First-principles data

transition-state theory on r2SCAN+rVV10 predicts that the reaction MoO2Cl2 → MoO2Cl* + Cl* at a full inhibitor layer of (dimethylamino)trimethylsilane (bound by SiMe3(NMe2) + H* → SiC3H9* + C2H7N; 3.1 per nm²) on (-111) facet of monoclinic HfO2 bearing 2.3 terminal and 2.3 bridging hydroxyl (OH) groups per square nanometer (1.31 nm² cell, gas at 10 Pa) (remark: not checked against measurements; from a constrained structure, not a true saddle; the top may be a constrained point on the way into the layer; the top of the way in, as none of the reaction's own was located; with estimated vibrations) has a Arrhenius activation energy of the reaction from the adsorbed state (400 °C) of 0.60 eV, a log10 of the prefactor of the reaction from the adsorbed state in s⁻¹ (400 °C) of 11.1, a log10 of the rate constant of the reaction from the adsorbed state in s⁻¹ (400 °C) of 6.6 and a log10 of the forward rate per site in s⁻¹, ignoring the reverse reaction (400 °C) of -3.8.